SmB6O8[B(OH)3](OH)5 [P-1] / the static χ⁽²⁾, static, by perturbation theory / largest static d for like polarisations 0.00 pm/V / powder-averaged static d 0.00 pm/V
Na6Au2Zn [C2/m] / r²SCAN / density 4.11 g/cm³ / cohesive energy 1.82 eV/atom / states at Fermi level 0.307 per eV per atom
orthorhombic BiHf [#63] / rev-vdW-DF2 / net moment 0.00 μB/atom
Co3Ni [Pm-3m] / r²SCAN / bulk modulus 213 GPa
orthorhombic Ir₂Mg₃P₂ [#71] / r²SCAN / density 7.31 g/cm³ / energy above competing phases 124 meV/atom / cohesive energy 4.31 eV/atom / states at Fermi level 0.34 per eV per atom
Ca3Co4Si4 [I-43m] / r²SCAN / bulk modulus 113 GPa
monoclinic As₃Ge₂Hg₂P [#5] / r2SCAN+rVV10 / energy of formation 0.01 eV/atom
orthorhombic CCuZr₃ [#63] / GGA-PBEsol / resistivity at 300 K of a square wire 8 nm wide 55.4 μΩ cm
tetragonal AuPt₂Zn [#123] / r2SCAN, from the Fermi surface / mean plasma frequency 7.42 eV
tetragonal Cu₂MgSiTe₄ [#121] / HSEsol / net moment 0.00 μB/atom
orthorhombic O₅SrV₂ [#59], temperature: 300, mass of: Sr, mass: 40.0 / Boltzmann equation in r2SCAN+U, with Sr's mass set to 40 (remark: without scattering by spins) / lattice thermal conductivity along b at 300 K by the Boltzmann equation in r2SCAN+U, with one element's mass changed 8.28 W/(m K) / lattice thermal conductivity along c at 300 K by the Boltzmann equation in r2SCAN+U, with one element's mass changed 4.66 W/(m K)
cubic CoSSb [#198] / perturbation theory (r2SCAN) / electronic permittivity, as AMSET was given it 20.7
Ruddlesden-Popper FeO₄Sr₂ / r²SCAN / volume 13.0 Å³/atom
InVO4 [Cmcm] / Boltzmann equation in r2SCAN / share of the lattice thermal conductivity that is tunnelling between modes at 300 K by the Boltzmann equation in r2SCAN 1.80 % / ratio of the lattice thermal conductivity in r2SCAN at 300 K in the best direction to that in the worst 1.61 / lattice thermal conductivity in r2SCAN at 300 K in the worst direction 9.25 W/(m K) / mean width of the phonons, as a share of their frequency, in r2SCAN at 300 K 1.5 % / mean lattice thermal conductivity at 300 K by the Boltzmann equation in r2SCAN 11.85 W/(m K)
CdZn4Se5 [I-4] / HSEsol (remark: without LO-TO splitting) / top optical phonon 225 cm-1
LaMoO3 [Pnma], temperature: 300 / Boltzmann equation in the hybrid HSE06 (remark: without scattering by spins) / mean lattice thermal conductivity at 300 K by the Boltzmann equation in HSE06 5.16 W/(m K) / lattice thermal conductivity in HSE06 at 300 K in the worst direction 4.83 W/(m K) / ratio of the best direction's lattice thermal conductivity to the worst's at 300 K by the Boltzmann equation in HSE06 1.13
monoclinic S₂SeZn₃ [#9], temperature: 900, bands: hse06, carriers: holes, doping: 19 / perturbation theory (r2SCAN) / electronic permittivity, as AMSET was given it 5.8
cubic In₃O₄ [#227] / r²SCAN / net moment 0.00 μB/atom
tetragonal CaCdF₄ [#141] / r2SCAN+rVV10 / net moment 0.00 μB/atom
monoclinic Mg₃SeTe₂ [#9], (221̄) surface / r2SCAN+rVV10 / surface energy 0.62 J/m2
orthorhombic Cl₃Dy [#63] / r2SCAN+rVV10 / shear modulus 19 GPa / Young's modulus 47 GPa
Ca3Sn2O7 [Cmc21], temperature: 300 / HSE / lattice thermal conductivity in its best direction at 300 K by the Boltzmann equation in HSE06 5.22 W/(m K) / mean lattice thermal conductivity with one isotope of each element at 300 K by the Boltzmann equation in HSE06 4.81 W/(m K) / share of the heat-carrying phonons' scattering that is by four-phonon collisions at 300 K by the Boltzmann equation in HSE06 8.7 % / free path beyond which half of the heat is carried at 300 K by the Boltzmann equation in HSE06 42.7 nm / lattice thermal conductivity along a at 300 K by the Boltzmann equation in HSE06 4.16 W/(m K) / lattice thermal conductivity along b at 300 K by the Boltzmann equation in HSE06 4.97 W/(m K)
Y2PdGa [P21/m], (10-2) surface / r²SCAN / surface energy 1.17 J/m2
orthorhombic BiLa₄Pt₂ [#63] / r2SCAN+rVV10 / bulk modulus 60 GPa